| Crystal | Symmetry | System | Theory | Remark | Result |
|---|---|---|---|---|---|
| thiophene adsorbed on TiN(111), with a full layer of O in the places of the next N | - | coverage 1.08 per nm², intact | r2SCAN+rVV10 | an idealized termination | adsorption-induced deformation energy of the surface 0.01 eV; distortion energy of the adsorbate, E_dist,ads 0.00 eV; interaction term of the adsorption energy, with adsorbate and surface in their deformed geometries -0.49 eV; adsorption energy contribution from nonlocal vdW correlation -0.34 eV |
| phosphosilicate glass with one P to eight Si (modelled as Si32P4O74) | - | one CO2 molecule | r2SCAN on r2SCAN+rVV10 geometries | not checked against measurements; the glass is a bond-switching model | insertion energy at the most favorable site (from the gas phase, negative when bound, median across 5 cells) -0.18 eV |
| amorphous phase of In-Ga-Zn-O with 2:1:1 cation stoichiometry | - | O atom (neighbours Ga at 1.82 Å (which has 4 O), Zn at 2.02 Å (5 O), In at 2.14 Å (6 O); 2.63 Å from the defect) at an O vacancy holding one H (charge -1; as H on metal; the missing O was bonded to 1 In, 1 Ga and 1 Zn; nearest metals Zn at 1.9 Å, In at 2.2 Å, Ga at 2.4 Å, Ga at 3.0 Å and Ga at 3.4 Å) | LAK on r2SCAN geometries | such values missed their lab check; a learned potential made the glass; metals trap two of the electrons, and in HSE06 such forms are almost never as stable as charge +1; includes a lasting rearrangement of the glass | C_Q(¹⁷O) 4.48 MHz; EFG asymmetry parameter η 0.84 |
| Sc-substituted polar orthorhombic HfO2 with Sc on 6.25% of cation sites, having compensating vacancies on 1.56% and uncompensated vacancies on 1.56% of its O sites | - | 0 GPa, one Hf30Sc2O62 quasirandom supercell, lowest of the unconstrained ferroelectric switching paths found, 32 formula units | DFT-PBEsol | not checked against measurements; a path that begins at a vacancy wasn't tried | barrier height for polarization switching 50.5 meV per formula unit |
| P42/nmc-phase Hf0.5Zr0.5O2 whose cation sites are 6.25% Ba and whose O sites are 3.12% vacant, the vacancies compensating the dopant | - | epitaxially strained to the (001) plane of the polar phase at +2% biaxial strain, in its own lowest-energy orientation, single Hf15Zr15Ba2O62 SQS | r2SCAN+rVV10 | not checked against measurements; the tetragonal cell is distorted, and is tetragonal only on average | short lattice constant of the pseudocubic cell 5.067 Å; middle pseudocubic lattice parameter 5.136 Å; longest pseudocubic lattice constant 5.403 Å |
| fcc Au/fcc Rh (111) interface | - | layers listed bottom to top, 13:16 commensurate supercell, up to 1.1% strain, close-packed directions misaligned by 14° between successive crystals | PBEsol + Landauer transport | the same calculation in r2SCAN missed its lab check; an idealized interface | area-specific resistance 0.524 fΩ m²; mean reflection coefficient for electrons arriving from the bottom Au layer 12.1 %; ⟨R⟩ for electrons impinging from the top Rh lead 66.3 %; areal Landauer conductance 0.7489 ×10¹⁵ S/m² |
| 1.56 at.% In-substituted Si (Fd-3m, impurity density 7.7×10²⁰ cm⁻³) | - | periodically doped with neutral impurities, r2SCAN cell parameters from before doping, excluding SOC | DFT (r2SCAN) | the same calculation in HSE06 missed its lab check | m*h,opt 0.379 mₑ; unscreened plasma frequency 1.68 eV |
| a single Ti adatom on bare InP(110) | - | including any reaction with the surface | DFT-PBEsol | the same calculation in r2SCAN+rVV10 missed its lab check; it reacts with the surface, and a lower structure may well be missing | adatom binding energy Eb, free-atom reference (positive = bound) 4.95 eV |
| pair of neutral C and F atoms in vacuum | - | lowest electronic state found, head-on collision, vs. center-of-mass energy | scalar-relativistic Hartree-Fock | not checked against measurements | classical turning point at 1000 eV 0.2291 Å; classical turning point at 3000 eV 0.1255 Å |
| gas-phase dissociative electron attachment e⁻ + InF3(NCMe) → InF2(NCMe) + F⁻ | - | NCMe: acetonitrile | r2SCAN-D4//ωB97X-D3(BJ) | not checked against measurements | 0 K thermochemical threshold energy 1.39 eV |
| reactant complex of the gas-phase oxidative addition Ir(EtCp) + CH3OH → IrH(CH3O)(EtCp) | - | triplet state | PBE0-D3(BJ)//ωB97X-D3(BJ) | not checked against measurements; strong spin-orbit coupling is left out | ΔH(298 K) relative to separated reactants -98.1 kJ/mol |
| TiSi2 | Fddd | interstitial N, with a the shortest axis and c the longest | RPBE + defect scattering theory | not checked against measurements | direction-averaged residual resistivity per atomic percent in the dilute limit 13.0 μΩ cm per at.% |
| layered hexagonal (held flat) Al0.75Sc0.25N with Lu on 12.5% of the cation sites | - | stress-free, one quasi-random Al30Sc12Lu6N48 cell | DFT (LDA) | not checked against measurements | energy above the wurtzite phase 52.2 meV per formula unit |
| single antimony atom substituted into the iridium lattice 2.2 Å beneath the (111) face | - | - | RPBE on rescaled rev-vdW-DF2 geometries | the same calculation in rev-vdW-DF2 missed its lab check on pure metals | substitution energy of Sb for Ir (Sb referenced to gas-phase SbH3 minus 3/2 H2, Ir to solid Ir) 0.07 eV; energy of segregation from the corresponding site 4.4 Å deep to this site (negative if favorable) -0.25 eV |
| interstitial hydrogen close to the interface of a-HfO2 on 1L MoS2 | - | 0.2 Å deep in the amorphous HfO2 measured from interface #1, number of bonds: 1 to O for charge +1 e, 1 to Hf for charge -1 e | HISS | one site in one model; one charge is only metastable; the same calculation in HSE06 missed its lab check | thermodynamic charge transition level ε(+1/-1) relative to the valence band maximum of monolayer MoS2 2.91 eV |
| gaseous Si(CF3)2⁻ | - | doublet, anion of: bis(trifluoromethyl)silicon | ωB97X-D3(BJ) | - | distance between the central Si atom and a coordinating C atom 1.989 Å; carbon–silicon–carbon angle 93 deg |
| iridium triiodide | Fddd | - | rev-vdW-DF2 | not checked against measurements | ΔHf(298 K) from Ir(s) and I2(g, 1 bar), harmonic approximation -0.401 eV/atom |
| the gas-phase dissociation Se(OH) → Se + OH | - | - | ωB97M-V//ωB97X-D3(BJ) | not checked against measurements | D_0 2.82 eV |
| gaseous Zn(OH)2 | - | name: dihydroxozinc | ωB97M-V without VV10//ωB97X-D3(BJ) | - | net dipole moment 1.84 D |
| gaseous ReO2 | - | name: rhenium dioxide | binary-encounter-Bethe (BEB) theory on Hartree-Fock orbitals with an ωB97M-V threshold | not checked against measurements; Hartree-Fock's electronic state may differ from DFT's | electron-impact total ionization cross section (TICS) at 70 eV 6.63 Å²; electron-impact total ionization cross section (TICS) at 100 eV 6.76 Å²; electron-impact total ionization cross section (TICS) at 200 eV 5.79 Å²; electron-impact total ionization cross section (TICS) at 500 eV 3.63 Å²; electron-impact total ionization cross section (TICS) at 1000 eV 2.26 Å² |
| gas-phase reaction [Y(NMe2)3]2 → 2 Y(NMe2)3 | - | - | r2SCAN-D4//PBE0-D3(BJ) | not checked against measurements | heat of dissociation at 298 K 239.9 kJ/mol |
| H added to a threefold-coordinated C atom (bonded to three Si) near the interface of SiO2 with the polar surfaces of 4H-SiC (model 3) | - | 0.9 Å deep in 4H-SiC, interface 2, C-face (000-1) 4H-SiC/SiO2 | HISS | one site in one model; a lower structure may be missing; the same calculation in HSE06 missed its lab check | reaction energy ΔE for passivation with H2 molecules as the atom reservoir (ΔE < 0 if exothermic, EF at midgap in 4H-SiC) -2.24 eV |
| gas-phase ion-pair formation e⁻ + GeMe(SiH3) → Ge(SiH3)⁺ + CH3⁻ + e⁻ | - | - | B2GP-PLYP-D3(BJ)//ωB97X-D3(BJ) | not checked against measurements | 0 K thermochemical threshold energy 10.14 eV |
| gaseous Cu(nacnac)(NH3) | - | name: ammine(N,N'-dimethyl-2,4-pentanediiminato)copper | ωB97M-V//ωB97X-D3(BJ) | - | change in cation energy upon geometry optimization from the neutral structure -0.11 eV |
| amorphous SiO2 | - | reaction Si-O + HCl → Si-Cl + H-O of one molecule with one Si-O bond, at one 1.61 Å bond picked as typical, with the attacked Si bonded to 4 O, and the leaving O to 2 Si at an angle of 158° to the bond | r2SCAN+rVV10 | not checked against measurements; a learned potential made the glass | initial-state energy (molecule next to the bond) referenced to the free gas and the bare glass 0.01 eV |
| wurtzite Al0.67Sc0.33N with Mg on 4.17% of the cation sites and O on 4.17% of the anion sites | - | stress-free, one quasi-random Al30Sc16Mg2N46O2 cell | DFT-PBEsol | the same calculation in r2SCAN+rVV10 missed its lab check | electronic dielectric constant in the basal plane 5.34; high-frequency dielectric constant parallel to the c axis 5.66 |
| oxygen vacancy (V_O) close to the interface between amorphous ZrO2 and amorphous Al2O3 | - | 1.8 Å inside amorphous ZrO2 from interface 1, site with 4 bonds to Zr, EF set at EV of amorphous ZrO2, exchange with O2 molecules | HISS | one site in one model; not checked against measurements | defect formation energy in charge state +1 0.77 eV; defect formation energy in charge state 0 6.05 eV |
| gaseous Ga(SiF2CH3)(CH3)2 | - | - | ωB97X-D3(BJ) | - | net dipole moment 2.52 D |
| amorphous phase of In-Ga-Zn-O with 1:4:1 cation stoichiometry | - | O atom (bonded to 2 In, 1 Ga and 1 Zn; 3.62 Å from the defect) at an O vacancy (charge 0; the missing O was bonded to 3 Ga; nearest metals Ga at 1.5 Å, Ga at 1.7 Å, Ga at 2.3 Å, Ga at 3.1 Å and Zn at 3.1 Å) | HSE06 on r2SCAN geometries | such values missed their lab check; a learned potential made the glass | C_Q(¹⁷O) -3.30 MHz |
| Rh(111) with adsorbed N(CH3)3 | - | - | rev-vdW-DF2 | this method missed its lab check | adsorption energy (negative values indicate binding) -1.33 eV; E_form (ref. CH4(g), NH3(g), H2(g)) 1.29 eV |
| bare Cu(111) surface | - | reaction aniline → C6H6N* + H* (by C-H scission), in-plane cell area 0.88 nm² | rev-vdW-DF2//r2SCAN+rVV10 | r2SCAN+rVV10 missed its lab check on barriers | activation energy from the adsorbed state 1.50 eV; transition-state level, with the zero of energy at the separated reactants 0.64 eV |
| otherwise hydrogen-covered In0.25Ga0.75N(0001) surface | - | reaction NH3(g) + CH3* → NH2* + CH4(g) (exchange with a surface group; the molecule's H atom bonds to the surface group's C atom, and the rest of the molecule stays on the surface) at a surface Ga atom, θ_H = 0.75 ML, neighbouring Ga site occupied by H, cell area 1.11 nm² | r2SCAN+rVV10 | not checked against measurements; one random arrangement of the alloy | activation barrier relative to the adsorbed state 1.46 eV; ΔE‡ measured from the infinitely separated reactants -0.31 eV; reverse barrier from the adsorbed products 0.40 eV |